Compound & Space group & Case & Theory & Result \\
\hline
C1 Ga1 Ge7 In7 O28 & P1 & (110) surface plane & DFT (r2SCAN) & surface energy 0.99 J/m2 \\
As4 Ga5 & I$\bar{4}$m2 & - & r2SCAN+rVV10 & density 5.27 g/cm³; energy above competing phases 42 meV/atom; cohesive energy 3.39 eV/atom; states at Fermi level 0.10 per eV per atom \\
ScZr3C3Cl2 & P3m1 & - & DFT (r2SCAN) & volume 16.1 Å³/atom \\
LiGaTe2 & Pna21 & (010) surface, against: water & band alignment in G0W0 (on r2SCAN's bands) & margin for making hydrogen at pH 7 by G0W0 0.37 eV; margin for making oxygen at pH 7 by G0W0 1.30 eV; limiting margin for splitting neutral water by G0W0 0.37 eV \\
Tl2GeO3 & Aem2 & - & DFT (r2SCAN) & energy of formation -1.32 eV/atom \\
Hf2 Nb2 S1 Sb2 Si4 Te1 & P4mm & - & DFT (r2SCAN) & density 7.78 g/cm³; cohesive energy 5.25 eV/atom; states at Fermi level 0.16 per eV per atom \\
Zr2W3Re & R-3m & (20-25) surface & DFT (LDA) & surface energy 3.38 J/m2 \\
Ag1 Al1 S6 Te2 Zn6 & Pmn2$_{1}$ & - & the study of doping limits (r2SCAN, against HSE06's band edges) & n-type doping limit below the conduction-band bottom 1.04 eV; p-type doping limit above the valence-band top 0.82 eV; lower doping limit 0.82 eV \\
Cu3 Nb1 Po4 & P$\bar{4}$3m & - & hybrid DFT (HSE06) & calculated band gap 1.15 eV \\
Fe6 Mn1 Si1 & Pm$\bar{3}$ & - & DFT (r2SCAN) & volume 11.8 Å³/atom \\
ZrGe7O16 & P2 & (111) surface & DFT (r2SCAN) & surface energy 0.91 J/m2 \\
Mg1 Pb2 Se3 & P$\bar{3}$m1 & - & the RPA on the rivals' mixture (on r2SCAN's orbitals) & energy above the rivals' mixture by the RPA 37 meV per atom \\